{"formula": "CoNi2Cu2", "sg": "I4/mmm", "case": "(110) surface, 5.3 Å film", "xc": "MACE-MPA-0 (machine-learned potential)", "surface energy [J/m2]": 2.05}
{"formula": "GaBNP", "sg": "R3m", "case": "(11-20) facet, slab thickness = 9.6 Å", "xc": "PBE", "surface energy [J/m2]": 1.19}
{"formula": "w-boron nitride", "sg": "P63mc", "case": "(11-20) facet, slab thickness = 12.7 Å", "xc": "PBEsol", "surface energy [J/m2]": 2.56}
{"formula": "TmZn", "sg": "Pm-3m", "case": "(110) facet, slab thickness = 4.9 Å", "xc": "WC", "remark": "doubtful: it includes the strain energy of another functional's geometry", "surface energy [J/m2]": 1.13}
{"formula": "Ni2AsBi", "sg": "P-6m2", "case": "(11-20) facet, slab thickness = 5.7 Å", "xc": "r2SCAN", "surface energy [J/m2]": 0.91}
{"formula": "La3Sc", "sg": "P63/mmc", "case": "(0001) facet, slab thickness = 11.3 Å", "xc": "LDA", "surface energy [J/m2]": 0.97}
{"formula": "CrSi", "sg": "P213", "case": "(001) surface, 4.6 Å film", "xc": "PBE", "remark": "doubtful", "surface energy [J/m2]": 1.84}
{"formula": "BAlAsBi", "sg": "R3m", "case": "(11-20) facet, slab thickness = 3.9 Å", "xc": "LDA", "surface energy [J/m2]": 0.72}
{"formula": "Ca2CuO2Cl2", "sg": "I4/mmm", "case": "(100) surface, 5.7 Å film", "xc": "PBE", "surface energy [J/m2]": 0.95}
{"formula": "BiSi2NbO8", "sg": "I-4m2", "case": "(100) facet, slab thickness = 10.2 Å", "xc": "PBE", "remark": "doubtful: it includes the strain energy of another functional's geometry", "surface energy [J/m2]": 0.35}
{"formula": "Ge2SiC", "sg": "P3m1", "case": "(11-20) facet, slab thickness = 5.4 Å", "xc": "PBEsol", "remark": "doubtful: it includes the strain energy of another functional's geometry", "surface energy [J/m2]": 0.98}
{"formula": "PbSn4SeTe4", "sg": "I4mm", "case": "(100) facet, slab thickness = 4.5 Å", "xc": "PBE", "surface energy [J/m2]": 0.14}
{"formula": "alpha-CsHF2", "sg": "I4/mcm", "case": "(100) surface, 12.2 Å film", "xc": "CHGNet 0.3.0 (machine-learned potential)", "surface energy [J/m2]": 0.14}
{"formula": "MgS2", "sg": "R-3m", "case": "(11-20) facet, slab thickness = 15.9 Å", "xc": "PBE", "surface energy [J/m2]": 0.56}
{"formula": "Cr", "sg": "Im-3m", "case": "(001) surface, 4.2 Å film", "xc": "vdW-DF2", "remark": "doubtful: it includes the strain energy of another functional's geometry", "surface energy [J/m2]": 2.67, "experiment": "Cr (bcc, Im-3m): mean surface energy = 2.32 J/m² (best value, extrapolated to 0 K)"}
{"formula": "Ta2MoCo", "sg": "Fm-3m", "case": "(110) surface, 4.4 Å film", "xc": "PBE", "remark": "doubtful: it includes the strain energy of another functional's geometry", "surface energy [J/m2]": 2.61}
{"formula": "monoclinic zirconium oxide", "case": "(010) facet, slab thickness = 7.9 Å", "xc": "PET-MAD-S 1.6 (machine-learned potential)", "surface energy [J/m2]": 2.57, "experiment": "ZrO2 (monoclinic, P21/c): mean surface energy = 1.9 J/m² (surface enthalpy, derived from calorimetric data)"}
{"formula": "BaLaBi", "sg": "Imm2", "case": "(010) facet, slab thickness = 5.2 Å", "xc": "PBE", "surface energy [J/m2]": 0.42}
{"formula": "PdTeSe", "sg": "P3m1", "case": "(11-20) facet, slab thickness = 7.8 Å", "xc": "PBE", "surface energy [J/m2]": 0.59}
{"formula": "CuAl3", "sg": "C2/m", "case": "(010) facet, slab thickness = 5.6 Å", "xc": "PET-OMAD-S (machine-learned potential)", "surface energy [J/m2]": 1.13}
{"formula": "copper disulfide", "sg": "Pnnm", "case": "(100) facet, slab thickness = 4.7 Å", "xc": "PBE", "surface energy [J/m2]": 0.40}
{"formula": "Ruddlesden-Popper Ba2RuO4", "case": "(001) facet, slab thickness = 13.3 Å", "xc": "PET-OMAD-S (machine-learned potential)", "surface energy [J/m2]": 0.44}
{"formula": "TaW2MoN4", "sg": "P3m1", "case": "(11-20) facet, slab thickness = 7.2 Å", "xc": "WC", "remark": "doubtful: it includes the strain energy of another functional's geometry", "surface energy [J/m2]": 2.92}
{"formula": "stage-1 LiC6", "case": "(10-10) facet, slab thickness = 3.7 Å", "xc": "MS2", "remark": "doubtful: it includes the strain energy of another functional's geometry", "surface energy [J/m2]": 3.90}